Formula; Case; Method; Remark; Result
a-InGaZnO4 (low density, 4.75 g/cc); "In atom (neighbours O at 2.02, 2.09, 2.10 and 2.16 Å; nearest metal In at 3.23 Å; 2.33 Å from the defect) at an O vacancy (charge +1; the missing O was bonded to 3 In and 1 Ga; nearest metals In at 2.0 Å, In at 2.3 Å, In at 2.5 Å, Ga at 2.7 Å and Zn at 3.5 Å)"; LAK on r2SCAN geometries; "a learned potential made the glass; this form is never the stable one in HSE06"; "net s spin on the atom (in its PAW sphere) 0.016 electrons; net p spin on the atom (in its PAW sphere) 0.013 electrons; net d spin on the atom (in its PAW sphere) 0.007 electrons"
amorphous ternary oxide containing gallium and zinc in a mole ratio of 1 to 1; "Zn atom (neighbours O at 1.92, 1.96, 1.98 and 2.01 Å; nearest metal Zn at 2.92 Å; 4.99 Å from the defect) at an O vacancy (charge +1; the missing O was bonded to 2 Ga and 1 Zn; nearest metals Ga at 1.9 Å, Ga at 1.9 Å, Ga at 3.5 Å, Ga at 3.6 Å and Zn at 3.6 Å)"; LAK on r2SCAN geometries; "a learned potential made the glass; the structure isn't a minimum in HSE06; this form is never the stable one in HSE06"; "net s spin on the atom (in its PAW sphere) 0.002 electrons; net p spin on the atom (in its PAW sphere) 0.004 electrons; net d spin on the atom (in its PAW sphere) 0.004 electrons"
amorphous ternary oxide containing indium and gallium in a mole ratio of 1 to 1; "O atom (neighbours Ga at 1.80 Å (which has 4 O), Ga at 2.08 Å (5 O), In at 2.14 Å (4 O); 3.62 Å from the defect) at an O vacancy holding one H (charge 0; as H on metal; the missing O was bonded to 2 In and 1 Ga; nearest metals Ga at 1.8 Å, In at 2.3 Å, In at 2.6 Å, In at 3.7 Å and In at 3.7 Å)"; LAK on r2SCAN geometries; "a learned potential made the glass; it may ionize in a larger cell; this form is never the stable one in HSE06"; "net s spin on the atom (in its PAW sphere) 0.011 electrons; net p spin on the atom (in its PAW sphere) 0.075 electrons"
a-InGaZnO (In:Ga:Zn = 1:3:2); "Ga atom (neighbours O at 1.81, 1.83, 1.87 and 1.90 Å; nearest metal Zn at 3.04 Å; 4.14 Å from the defect) at an O vacancy (charge +1; the missing O was bonded to 1 In, 1 Ga and 1 Zn; nearest metals Ga at 1.7 Å, Zn at 2.0 Å, In at 2.5 Å, Ga at 3.1 Å and In at 3.4 Å)"; r2SCAN; "a learned potential made the glass; this form is never the stable one in HSE06"; "net s spin on the atom (in its PAW sphere) 0.003 electrons; net p spin on the atom (in its PAW sphere) 0.005 electrons; net d spin on the atom (in its PAW sphere) 0.002 electrons"
a-InGaZnO (In:Ga:Zn = 5:1:6); "In atom (neighbours O at 2.05, 2.06, 2.07 and 2.10 Å; nearest metal Ga at 3.16 Å; 2.16 Å from the defect) at an O vacancy (charge +1; the missing O was bonded to 2 In and 2 Zn; nearest metals In at 2.0 Å, Zn at 2.1 Å, In at 2.2 Å, Zn at 2.6 Å and Ga at 3.6 Å)"; r2SCAN; "a learned potential made the glass; this form is never the stable one in HSE06"; "net s spin on the atom (in its PAW sphere) 0.009 electrons; net p spin on the atom (in its PAW sphere) 0.004 electrons; net d spin on the atom (in its PAW sphere) 0.004 electrons"
amorphous Ga-Zn oxide (Ga:Zn = 1:2); "O atom (neighbours Ga at 1.85 Å (which has 4 O), Zn at 1.89 Å (4 O), Zn at 1.93 Å (3 O); 3.22 Å from the defect) at an O vacancy holding one H (charge 0; as H on metal; the missing O was bonded to 1 Ga and 3 Zn; nearest metals Ga at 1.8 Å, Zn at 2.1 Å, Zn at 2.2 Å, Zn at 3.0 Å and Ga at 3.3 Å)"; LAK on r2SCAN geometries; "a learned potential made the glass; this form is never the stable one in HSE06"; "net s spin on the atom (in its PAW sphere) 0.006 electrons; net p spin on the atom (in its PAW sphere) 0.050 electrons"
amorphous Ga-Zn oxide (Ga:Zn = 1:5); "Zn atom (neighbours O at 1.90, 1.98, 1.99 and 2.09 Å; nearest metal Zn at 2.66 Å; 2.4 Å from the defect) at interstitial H (charge 0; as H on metal; nearest metals Zn at 1.7 Å, Zn at 1.8 Å, Zn at 2.4 Å, Zn at 2.7 Å and Zn at 3.4 Å)"; r2SCAN; "a learned potential made the glass; the structure isn't a minimum in HSE06; this form is never the stable one in HSE06"; "net s spin on the atom (in its PAW sphere) -0.003 electrons; net p spin on the atom (in its PAW sphere) -0.004 electrons; net d spin on the atom (in its PAW sphere) 0.000 electrons"
a-InGaZnO (In:Ga:Zn = 2:1:2); "O atom (neighbours In at 2.10 Å (which has 6 O), Zn at 2.17 Å (5 O), In at 2.29 Å (5 O), In at 2.35 Å (4 O); 2.88 Å from the defect) at an O vacancy (charge +1; the missing O was bonded to 2 In and 2 Zn; nearest metals In at 2.3 Å, In at 2.3 Å, Zn at 2.7 Å, Zn at 3.1 Å and In at 3.7 Å)"; r2SCAN; "a learned potential made the glass; it may ionize in a larger cell; this form is never the stable one in HSE06"; "net s spin on the atom (in its PAW sphere) 0.008 electrons; net p spin on the atom (in its PAW sphere) 0.039 electrons"